Simulation summary

According to RPBE on r2SCAN geometries, an aluminum atom occupying a ruthenium lattice site in TiRu (Pm-3m, no. 221) (chemical potentials bounded by the elemental phases or spontaneous vacancy formation, competing compounds not considered) (remark: not checked against measurements) has an Al impurity formation energy in the Ru-rich limit, referenced to bulk Al of 0.91 eV and an Al impurity formation energy in the Ti-rich limit, referenced to bulk Al of -0.57 eV.
According to rev-vdW-DF2//r2SCAN+rVV10, the removal of one surface atom as H2O(g) on anatase TiO2(101) with 1.7 HF per nm² adsorbed on the clean surface (in-plane supercell area: 1.16 nm2) (remark: not checked against measurements; an upper bound) has a ΔE_removal at the most favorable site found, with any ligands drawn from the surface of 1.43 eV.
According to transition-state theory on HSE06-D3(BJ)//r2SCAN+rVV10, the reaction [C6H5N]H* + MoO2Cl2 → [C6H5N]MoO2Cl* + HCl at a full inhibitor layer of aniline (bound by aniline → C6H6N* + H*; 1.4 per nm²) on dehydrated a-SiO2 (1.4 free OH nm⁻², strained and exposed Si) (at a gas pressure of 10 Pa, in a 1.45 nm² simulation cell) (remark: not checked against measurements; one patch of a glass that a learned potential made; the slab has a lower form; with estimated vibrations) has a base-10 logarithm of the per-site net rate in s⁻¹ at 250 °C, assuming no competing reactions of -5.8, a base-10 logarithm of the per-site net rate in s⁻¹ at 400 °C, assuming no competing reactions of -4.8 and a base-10 logarithm of the per-site net rate in s⁻¹ at 550 °C, assuming no competing reactions of -4.1.
At the r2SCAN+rVV10 level, one H2 molecule in glassy Al3O3N (most favorable site in one cell, center to nearest glass atom 2.21 Å before insertion, shortest contact after insertion 2.21 Å for H–Al, no thermal motion) (remark: a learned potential made the glass; for the intact gas, which may also react with the glass) shows a guest harm. vib. freq. (highest, glass fixed) of 4310 cm-1, a harmonic wavenumber ν̃ of the 2nd highest guest mode in a rigid glass matrix of 780 cm-1, a harmonic wavenumber ν̃ of the 3rd highest guest mode in a rigid glass matrix of 730 cm-1, a 4th largest harmonic wavenumber of the guest species with the host immobilized of 490 cm-1, a 5th largest harmonic wavenumber of the guest species with the host immobilized of 400 cm-1 and a 6th largest harmonic wavenumber of the guest species with the host immobilized of 280 cm-1.
According to HSE06-D3(BJ)//r2SCAN+rVV10, the reaction H2 → H* + H* (dissociative adsorption) on unfunctionalized a-InGaZnO4 (computational cell spanning 1.16 nm^2) (remark: r2SCAN+rVV10 missed its lab check on barriers; one patch of a glass that a learned potential made) has an Ea (from the adsorbed state) of 0.21 eV and a transition-state energy relative to the separated reactants of -0.01 eV.
According to transition-state theory on HSE06-D3(BJ)//r2SCAN+rVV10, the reaction Ge2H6(g) + H* → GeH3* + GeH4(g) (exchange with a surface group; the molecule's Ge atom gives one of its own H atoms to the leaving group, and takes the surface's) at a surface Si atom on hydrogen-passivated silicon (001) 2×1 surface at +1.5% strain parallel to the surface (2.44 nm² simulation cell) (remark: not checked against measurements) has a log₁₀ of the rate of crossing the barrier from the gas, per free site, in s⁻¹, at p = 1 Torr and T = 400 °C of -5.7, a log₁₀ of the rate of crossing the barrier from the gas, per free site, in s⁻¹, at p = 1 Torr and T = 600 °C of -3.6, a log₁₀ of the rate of crossing the barrier from the gas, per free site, in s⁻¹, at p = 1 Torr and T = 800 °C of -2.2, a log₁₀ of the rate of crossing the barrier from the gas, per free site, in s⁻¹, at p = 1 Torr and T = 1000 °C of -1.2, a log10 k_ads→TS (k in s⁻¹) at 400 °C of 1.4 and a log10 k_ads→TS (k in s⁻¹) at 600 °C of 4.3.
At the ωB97M-V/SMD//B3LYP-D4 level, the NH3-assisted Si-O hydrolysis step in aqueous etching of SiO2 (modeled by the Si(OSiH3)2(OH)-OSiH3 cluster) (3 additional explicit water molecules, 1 M etchant, associative mechanism) (remark: this method missed its lab check) shows a Gibbs free energy of the reactant complex relative to the separated reactants at 25 °C of 16.3 kJ/mol, a Gibbs energy of activation for TS1 measured from the separated reactants (Si-O formation and H transfer, 25 °C) of 57.0 kJ/mol, a Gibbs free energy of the intermediate (adduct) relative to the separated reactants at 25 °C of 34.7 kJ/mol, a Gibbs free energy of TS2 (Si–O bond cleavage) relative to the separated reactants at 25 °C of 58.6 kJ/mol and a Gibbs free energy change from the separated reactants to the product complex at 25 °C of 23.6 kJ/mol.
At the HSE06 hybrid DFT level, the silicon–copper complex (Si(Hf)–Cu(i)) in baddeleyite-type hafnium(IV) oxide (energetically preferred configuration in each charge state) (remark: not checked against measurements) shows a change in defect formation energy at -1.5% volumetric strain under hydrostatic deformation, charge state +3, Fermi level at the VBM of 37 meV, a change in defect formation energy at +1.5% volumetric strain under hydrostatic deformation, charge state +3, Fermi level at the VBM of -85 meV, an E_form(ε_biax = -2%) − E_form(ε_biax = 0), (001) plane, q = +3, EF = EV of -396 meV, an E_form(ε_biax = +2%) − E_form(ε_biax = 0), (001) plane, q = +3, EF = EV of 91 meV, a formation energy change ΔE_form at the VBM for defect charge +3 (uniaxial stress ∥ [100], -1% strain) of -73 meV and a formation energy change ΔE_form at the VBM for defect charge +3 (uniaxial stress ∥ [100], +1% strain) of 66 meV.
According to binary-encounter-Bethe (BEB) theory on Hartree-Fock orbitals with an ωB97M-V threshold, gaseous BMe(OiPr) (name: isopropoxo(methyl)boron) (remark: not checked against measurements) has a σ_max (total electron-impact ionization) of 14.0 Å² and an electron energy at the ionization cross section maximum of 78 eV.
At the harmonic transition-state theory on RPBE//rev-vdW-DF2 level, the reaction Al(EtCp)I2* → AlI2* + (EtCp)* on Al/Co-terminated CoAl(110) (remark: a bond is so stretched that an adsorbate may be little more than its pieces; the program warned about an electronic state; the barrier may be far too high, as the path may not begin at the reactant's lowest pose) shows a log10 of the forward rate constant in s⁻¹ at 200 °C of -1.0, a log10 of the forward rate constant in s⁻¹ at 300 °C of 1.6, a log10 of the forward rate constant in s⁻¹ at 400 °C of 3.4 and a base-10 logarithm of the per-site reverse rate constant in s⁻¹ at 300 °C and unit coverages of -1.6.
At the RPBE ΔSCF on r2SCAN+rVV10 geometries level, a C atom (bonded to 3 H and Si) of gaseous diethoxy(methyl)silane (SiHMe(OEt)2) (isolated-molecule calculation) shows a C 1s ionization potential (IP, relative to vacuum, aligned to one experimental line) of 289.99 eV and a C 1s CLS relative to C coordinated to 4 H in an isolated CH4 molecule of -0.85 eV.
According to DFT (PBEsol), Hf0.5Zr0.5O2:Lu (18.8 cat%) in the monoclinic P21/c phase with compensating V_O on 4.69% of sites (fully relaxed Hf13Zr13Lu6O61 supercell, one special quasi-random structure) (remark: not checked against measurements; the monoclinic phase is strongly distorted) has a smallest of the three pseudocubic lattice parameters of 5.172 angstrom, an intermediate pseudocubic lattice constant of 5.182 angstrom and a longest pseudocubic lattice parameter of 5.311 angstrom.
At the CCSD(T)//ωB97X-D3(BJ) level, the gas-phase ion-pair formation e⁻ + C6H5F → Ph⁺ + F⁻ + e⁻ (parent molecule: fluorobenzene) (remark: not checked against measurements) shows a thermochemical onset at 0 K of 10.30 eV.
According to ωB97M-V//ωB97X-D3(BJ), the gas-phase dissociation Co(allyl)(CO)3⁺ → Co(CO)3⁺ + allyl (remark: not checked against measurements; far from the other functionals; the double hybrid and the other functionals disagree) has a 0 K dissociation energy of 2.22 eV.
At the ωB97X-D3(BJ) level, the transition state for the gas-phase protolysis reaction GeCl4 + HCOOH → GeCl3OCHO + HCl (singlet PES) shows a breaking Ge–Cl bond length of 2.65 angstrom, a bond order (Mayer) of the Ge–Cl bond undergoing cleavage of 0.46, a breaking H–O bond length of 1.23 angstrom, a bond order (Mayer) of the H–O bond undergoing cleavage of 0.42, an incipient Ge–O bond distance of 1.86 angstrom and a Mayer bond order (MBO) of the Ge–O bond being formed of 0.72.
At the rev-vdW-DF2//r2SCAN+rVV10 level, the reaction RuO4 → RuO4* (in which the surface's Si-N bond parts) at a full inhibitor layer of benzenethiol (bound by PhSH + NH2* → C6H5S* + NH3; 3.4 per nm²), less one molecule per cell, on a-Si3N4 with 4.3 NH2/nm² and 4.3 NH/nm² (1.16 nm² periodic slab model) (remark: not checked against measurements; its edge-sharing tetrahedra may be unusually reactive; one patch of a glass that a learned potential made; other bonds change too; the slab has a lower form) shows an adsorbed-product state energy with respect to the isolated reactants of 0.84 eV.
At the HSE06 ΔSCF on r2SCAN+rVV10 geometries level, an F atom (bonded to S; F-S 1.66 Å; one of 2 alike) of gaseous sulfur tetrafluoride (SF4) (isolated molecule) shows a F 1s ionization potential (IP, relative to vacuum, aligned to one experimental line) of 692.75 eV and a F 1s core-level shift with respect to H-bound F in gaseous HF of -1.56 eV.
At the HSE06 hybrid DFT level, Si on C's site in 4H-SiC (P63mc) (4H polytype, charge +1, spin 1/2, on the quasi-cubic site of C, about C1 symmetry, nucleus: Si with 3 C at 1.85 to 1.88 Å and 1 Si at 2.20 Å, 2.2 Å from the atom with the most spin) shows a Voronoi atomic spin population ρ of 0.081 electrons, an integrated s spin density inside the atomic PAW sphere of 0.001 electrons, a p-orbital spin population in the atom's PAW sphere of 0.039 electrons and a d-orbital spin population in the atom's PAW sphere of 0.012 electrons.
At the PBEsol ΔSCF on r2SCAN+rVV10 geometries level, a surface Co atom (bonded to 9 Co, and to 2 F of the adsorbate; 0.1 Å above the adsorbate-free surface's top heavy atom) beside reacted ClF3 (split into Cl (on Co) and 3 × F (on Co)) on bare Co(0001) (coverage 1.19 per nm²) (remark: its lab check passed, but had no case like this; other products may be lower; about the mean of a spin-split line) shows a Co 2p3/2 core-level shift with respect to the substrate line of -0.15 eV.
At the rev-vdW-DF2 level, subsurface interstitial H under the ferromagnetic Ni(111) surface (areal hydrogen concentration 2.1 nm⁻², lowest-energy configuration with the atom 2.15–4.3 Å below the surface) shows a H height above the topmost atoms of the clean surface of -3.00 angstrom, a distance between H and the closest Ni atom of 1.77 angstrom, an AIM atomic charge q_H of -0.17 e and a change in the slab's magnetic moment of -0.6 μB.
According to LAK on r2SCAN geometries, an O atom (bonded to 2 In and 1 Zn; 3.04 Å from the defect) at an O vacancy (charge 0; the missing O was bonded to 1 Ga and 3 Zn; nearest metals Zn at 1.5 Å, Zn at 1.6 Å, Zn at 1.6 Å, Ga at 2.7 Å and In at 3.5 Å) in a-InGaZnO (In:Ga:Zn = 1:2:1) (remark: such values missed their lab check; a learned potential made the glass) has a ¹⁷O quadrupole coupling constant (C_Q) of 5.52 MHz.
According to HSE06 (relaxed in HSE06), one N atom replacing one O atom in a-Ga2O3 (site: O, original bonds: O–Ga 1.82 Å, O–Ga 1.84 Å, O–Ga 1.89 Å) (remark: a learned potential made the glass; not checked against measurements, and a related check on crystals missed; one site in one model) has a (+/0) level's depth below the conduction band minimum of 0.98 eV, a (0/−) level's depth below the conduction band minimum of 1.48 eV, a (+/−) level relative to the valence band maximum of 2.23 eV, a (+/0) level relative to the valence band maximum of 2.48 eV and a (0/−) level relative to the valence band maximum of 1.97 eV.
At the rev-vdW-DF2 level, Ir(CH2CHCH2)(CO)3 adsorbed on Si-terminated IrSi(011) (axes b < a < c) shows a nearest-neighbour Ir_ads–Si_surf distance of 2.62 angstrom, a shortest bond between an Ir atom of the adsorbate and an Ir atom of the surface of 2.96 angstrom, a nearest-neighbour C_ads–Si_surf distance of 1.92 angstrom, a nearest-neighbour C_ads–Ir_surf distance of 1.98 angstrom, a nearest-neighbour O_ads–Si_surf distance of 1.84 angstrom and a longest Ir-C bond length in the adsorbate of 2.28 angstrom.
According to RPBE//rev-vdW-DF2, the reaction SiCH3* → CH3* + Si* on Si-terminated TaSi2(10-12) (remark: not checked against measurements) has a reaction energy with each species adsorbed separately of 0.36 eV.
At the HSE06 on r2SCAN geometries level, an O atom (bonded to 3 In; 2.62 Å from the defect) at interstitial H (charge -1; as H on metal; nearest metals In at 1.9 Å, In at 2.1 Å, In at 2.9 Å, In at 3.2 Å and In at 3.7 Å) in a-InGaZnO (In:Ga:Zn = 3:1:1) (remark: such values missed their lab check; a learned potential made the glass; usually not the lowest form at this charge; includes a lasting rearrangement of the glass; the sign means little, as η is near 1) shows a ¹⁷O quadrupole coupling constant (C_Q) of -4.51 MHz.
At the ωB97M-V/SMD//B3LYP-D4 level, the first transition state in the aqueous cleavage of the Zr-N bond of Zr(OH)3-NHZr(OH)3 (a cluster model of the oxidised surface of a nitride of Zr) by HF with H3O⁺ (3 further explicit waters, etchant at 1 mol/L, its parts already together, a path on which the metal first binds the new group; at this point: Zr-F forms) shows a Zr-N WBO (bond to leaving group) of 0.51, an IAO atomic charge at the Zr centre of 1.79 e, an IAO-derived partial atomic charge on the N being displaced of -0.95 e and a Wiberg bond index (WBI) for the incipient Zr–F bond of 0.08.
At the r2SCAN meta-GGA level, an O atom (bonded to 1 In, 2 Ga and 1 Zn; to 2 Ga and 1 Zn without the defect; 3.67 Å from the defect) at an O vacancy holding two H (charge 0; as two H on metals; the missing O was bonded to 2 In, 1 Ga and 1 Zn; nearest metals In at 1.6 Å, Ga at 1.8 Å, Zn at 2.7 Å, In at 3.3 Å and Ga at 3.8 Å) in a-InGaZnO (In:Ga:Zn = 1:3:2) (remark: not checked against measurements; a learned potential made the glass; the structure isn't a minimum in HSE06; includes a lasting rearrangement of the glass; with the core hole its sign may differ) shows an initial-state O 1s binding energy relative to the average for oxygen in the defect-free film of 0.53 eV and an O 1s binding energy shift in the initial-state approximation, relative to the same atom without the defect of 0.48 eV.
According to PBE0-D3(BJ)//ωB97X-D3(BJ), the gas-phase dissociative ionization e⁻ + Hacac → CH3C(CH)OH + CH3CO⁺ + 2 e⁻ (parent molecule: acetylacetone (enol)) has a thermochemical onset at 0 K of 11.80 eV.
According to DD-PBE0 + transition-state theory with r2SCAN prefactors, H interstitial in amorphous In-Ga-O (In:Ga = 1:2) (mean value over the sites) (remark: a learned potential made the glass; not checked against measurements; in r2SCAN it would probably ionise first at some sites) has a log10(k/s⁻¹) of the lowest-barrier metal-to-metal H hop at 100 °C, q = -1 of 0.7, a log10(k/s⁻¹) of the lowest-barrier metal-to-metal H hop at 250 °C, q = -1 of 4.2 and a log10(k/s⁻¹) of the lowest-barrier metal-to-metal H hop at 400 °C, q = -1 of 6.2.
At the PBE0-D3(BJ) on r2SCAN+rVV10 geometries level, the reaction P=O + NH3 → P(NH2)-OH of one molecule with one P=O bond in P-doped amorphous SiO2 (PSG) with eight Si atoms for every P atom (simulation cell Si32P4O74) (3-bond average, typical sites) (remark: barely checked against measurements; the glass is a bond-switching model; probably about 0.2 eV too low, to judge by coupled cluster on molecules) shows an ETS (vs. free gas + empty glass) of 1.51 eV.
At the r2SCAN meta-GGA level, a Si dangling bond (two O neighbors and one Si neighbor) near the interface between SiO2 and Si0.75Ge0.25(110) pseudomorphically strained to Si (1.4 Å into the amorphous SiO2 from interface 1, total charge 0, reaction: Si-H + HF → Si-F + H2) (remark: one path at one site in one model; the products have a lower arrangement; only H's modes are counted; not checked against measurements) shows a forward-barrier shift from zero-point motion with hydrogen of -0.137 eV, a ZPE(TS) − ZPE(initial state), D isotope of -0.097 eV, a change in reverse barrier height due to zero-point energy, H case of -0.027 eV, a ZPVE correction to the reverse reaction barrier with D of -0.019 eV, a ΔE_ZPE (reaction, H) of -0.110 eV and a ΔE_ZPE (reaction, D) of -0.078 eV.
At the PBEsol on rescaled r2SCAN geometries level, a suspended (111)-oriented film, 1.1 nm in thickness, of Rh (elemental rhodium) (Fm-3m, no. 225) (slab of 5 atomic layers, ordered F adlayer (8 atoms/nm²) on the top surface) (remark: not checked against measurements) shows an adsorption energy per F atom relative to ½ F2 (negative = bound, no ZPE) of -2.46 eV.